Computed values

Compound, Case, Functional, Remark, Result
"dissociation of adsorbed AlCl3 into adsorbed AlCl2 and Cl on the F-covered, Al-terminated RuAl(100) surface (13.0 F nm⁻²)", lateral cell area: 1.07 nm², harmonic transition-state theory on optB88-vdW//rev-vdW-DF2, "the same calculation in rev-vdW-DF2 missed its lab check on clean surfaces' barriers; the surface itself rearranges; the layer rearranges into a higher form than its reference, and a lower one may exist; the barrier may be too high, as the path starts above the reactants' lowest state; the saddle has no imaginary mode on a rigid slab; may be too fast, as any rise to the separated fragments isn't counted", log10 of the forward rate constant in s⁻¹ at 200 °C 7.8; log10 of the forward rate constant in s⁻¹ at 300 °C 8.5; log10 of the forward rate constant in s⁻¹ at 400 °C 9.0
the reaction Ru(Me-amd)2(CO)2* + H* → Ru(Me-amd)(CO)2* + HMe-amd* on Ru(0001) precovered with 10.1 H per nm², "1.59 nm² cell, HMe-amd: N,N'-dimethylacetamidine, Me-amd: N,N'-dimethylacetamidinate", harmonic transition-state theory on optB88-vdW//rev-vdW-DF2, "the same calculation in rev-vdW-DF2 missed its lab check on clean surfaces' barriers; the search may have missed a lower arrangement of the layer; the barrier may be too low, as DFT didn't follow the whole path; may be too fast, as any rise to the separated fragments isn't counted", "log10 k_fwd (s⁻¹ per site, unit coverages) at 200 °C 1.1; log10 k_fwd (s⁻¹ per site, unit coverages) at 300 °C 3.6; log10 k_fwd (s⁻¹ per site, unit coverages) at 400 °C 5.4"
CoH(PF3)4* + H* → Co(PF3)4* + H2* reaction on Co/Si-terminated CoSi(100) predosed to 10.2 H per nm², lateral cell area: 1.56 nm², harmonic transition-state theory on r2SCAN+rVV10//rev-vdW-DF2, "the same calculation in rev-vdW-DF2 missed its lab check on clean surfaces' barriers; the slab's lower magnetic state isn't used; may be too fast, as any rise to the separated fragments isn't counted", "log10 k_fwd (s⁻¹ per site, unit coverages) at 200 °C 5.8; log10 k_fwd (s⁻¹ per site, unit coverages) at 300 °C 7.0; log10 k_fwd (s⁻¹ per site, unit coverages) at 400 °C 7.8"
reaction Rh(C2H4)2(acac)* → Rh(C2H4)2* + acac* on Rh(211) precovered with 7.3 CO per nm², "1.78 nm² cell, acac: acetylacetonate", harmonic transition-state theory on RPBE//rev-vdW-DF2, "the barrier may be far too high, as the path may not begin at the reactant's lowest pose; a lower path may have been missed; may be too fast, as any rise to the separated fragments isn't counted; the reactant is unbound in this method, so this means little", log10 of the forward rate constant in s⁻¹ at 200 °C -7.1; log10 of the forward rate constant in s⁻¹ at 300 °C -3.6; log10 of the forward rate constant in s⁻¹ at 400 °C -1.1
the reaction HCOOH* → HCOO* + H* on Mo(321) precovered with 3.6 N(CH3)2 per nm², 1.11 nm² cell, harmonic transition-state theory on optB88-vdW//rev-vdW-DF2, the same calculation in rev-vdW-DF2 missed its lab check on clean surfaces' barriers, "log10 of the forward rate constant in s⁻¹ at 200 °C 8.7; log10 of the forward rate constant in s⁻¹ at 300 °C 9.5; log10 of the forward rate constant in s⁻¹ at 400 °C 10.1; log10 of the reverse rate constant in s⁻¹ at 300 °C, per site at unit coverages -3.6"
cyclo[C(CH2CH3)(SiI3)CHCHCHCH](ad) → C2H5C5H4(ad) + SiI3(ad) on CoSi2(110) (Co/Si termination), -, harmonic transition-state theory on optB88-vdW//rev-vdW-DF2, the same calculation in rev-vdW-DF2 missed its lab check on barriers, "log10 of the forward rate constant in s⁻¹ at 200 °C 6.7; log10 of the forward rate constant in s⁻¹ at 300 °C 7.6; log10 of the forward rate constant in s⁻¹ at 400 °C 8.2; log10 of the reverse rate constant in s⁻¹ at 300 °C, per site at unit coverages -5.3; log10 of the reaction probability per incident gas molecule at 300 °C -0.2"
Al(CH3CH(CH2)CH3)2(EtCp)(a) → Al(CH3CH(CH2)CH3)(EtCp)(a) + CH3CH(CH2)CH3(a) on aluminum/Co-terminated CoAl(110), -, harmonic transition-state theory on rev-vdW-DF2, "this method missed its lab check on barriers; the program warned about an electronic state; an adsorbate's ring lies on the surface, and has nearly left its metal", "log10 of the forward rate constant in s⁻¹ at 200 °C 9.7; log10 of the forward rate constant in s⁻¹ at 300 °C 10.2; log10 of the forward rate constant in s⁻¹ at 400 °C 10.5; log10 of the reverse rate constant in s⁻¹ at 300 °C, per site at unit coverages 4.6"
cyclo[CCH2CH2CCHCH2CHCH]* + * → cyclo[CCCH2CH2CCHCH2CH]* + H* over Ir(100), -, harmonic transition-state theory on RPBE//rev-vdW-DF2, -, "log10 of the forward rate constant in s⁻¹ at 200 °C 11.9; log10 of the forward rate constant in s⁻¹ at 300 °C 12.2; log10 of the forward rate constant in s⁻¹ at 400 °C 12.3; log10 of the reverse rate constant in s⁻¹ at 300 °C, per site at unit coverages 7.3"
reaction ScCp2Cl* → ScCpCl* + (Cp)* on Al/Sc-terminated Al3Sc(111) precovered with 15.3 Al per nm², lateral cell area: 2.03 nm², harmonic transition-state theory on optB88-vdW//rev-vdW-DF2, "the same calculation in rev-vdW-DF2 missed its lab check on clean surfaces' barriers; the surface itself rearranges; the layer rearranges into a higher form than its reference, and a lower one may exist; only an estimate, as no saddle converged; may be too fast, as any rise to the separated fragments isn't counted; DFT didn't follow the whole path", log10 of the forward rate constant in s⁻¹ at 200 °C 0.5; log10 of the forward rate constant in s⁻¹ at 300 °C 2.7; log10 of the forward rate constant in s⁻¹ at 400 °C 4.2; log10 of the reaction probability per incident gas molecule at 300 °C 0.0
reaction AlH(acac)* → Al(acac)* + H* on Al-terminated NiAl(100), acac: acetylacetonate, harmonic transition-state theory on optB88-vdW//rev-vdW-DF2, the same calculation in rev-vdW-DF2 missed its lab check on barriers, "log10 of the forward rate constant in s⁻¹ at 200 °C 7.6; log10 of the forward rate constant in s⁻¹ at 300 °C 8.6; log10 of the forward rate constant in s⁻¹ at 400 °C 9.4; log10 of the reverse rate constant in s⁻¹ at 300 °C, per site at unit coverages 10.5"
the reaction CuCl* + H* → Cu* + HCl* on Al/Cu-terminated θ-CuAl2(101), -, harmonic transition-state theory on rev-vdW-DF2, "this method missed its lab check on barriers; the saddle is only one stage's, and another may be higher; DFT didn't follow the whole path", "log10 k_fwd (s⁻¹ per site, unit coverages) at 200 °C -2.4; log10 k_fwd (s⁻¹ per site, unit coverages) at 300 °C 0.4; log10 k_fwd (s⁻¹ per site, unit coverages) at 400 °C 2.4; log10 of the reverse rate constant in s⁻¹ at 300 °C, per site at unit coverages 11.3"
the reaction PFO* → PF* + O* on Pt(111), -, harmonic transition-state theory on r2SCAN+rVV10//rev-vdW-DF2, the same calculation in rev-vdW-DF2 missed its lab check on barriers, "log10 of the forward rate constant in s⁻¹ at 200 °C -7.9; log10 of the forward rate constant in s⁻¹ at 300 °C -4.3; log10 of the forward rate constant in s⁻¹ at 400 °C -1.7; log10 of the reverse rate constant in s⁻¹ at 300 °C, per site at unit coverages 0.9"
surface reaction SiFN(CH3)2(a) → N(CH3)2(a) + SiF(a) on NiSi(010) terminated by both Ni and Si atoms (cell with b < a < c), -, harmonic transition-state theory on r2SCAN+rVV10//rev-vdW-DF2, the same calculation in rev-vdW-DF2 missed its lab check on barriers, "log10 of the forward rate constant in s⁻¹ at 200 °C 10.0; log10 of the forward rate constant in s⁻¹ at 300 °C 10.6; log10 of the forward rate constant in s⁻¹ at 400 °C 11.0; log10 of the reverse rate constant in s⁻¹ at 300 °C, per site at unit coverages 11.7"
the reaction cyclo[C(CH3)CH2CH2CH2CH2]* → cyclo[C(CH3)CH2CH2CH2CH]* + H* on Al-terminated D023-ZrAl3(110), -, harmonic transition-state theory on RPBE//rev-vdW-DF2, -, "log10 of the forward rate constant in s⁻¹ at 200 °C 2.5; log10 of the forward rate constant in s⁻¹ at 300 °C 4.4; log10 of the forward rate constant in s⁻¹ at 400 °C 5.7; log10 of the reverse rate constant in s⁻¹ at 300 °C, per site at unit coverages 5.1"
the reaction Si3H8* → SiH3SiH2SiH2* + H* on Si-terminated tetragonal MoSi2(112) precovered with 8.1 Cl per nm², 1.24 nm² cell, harmonic transition-state theory on RPBE//rev-vdW-DF2, "the surface itself rearranges; the layer has a lower arrangement that the search missed; the layer rearranges into a higher form than its reference, and a lower one may exist; may include a further rebuilding of the surface; the reactant is unbound in this method, so this means little", log10 of the forward rate constant in s⁻¹ at 200 °C -9.1; log10 of the forward rate constant in s⁻¹ at 300 °C -5.3; log10 of the forward rate constant in s⁻¹ at 400 °C -2.7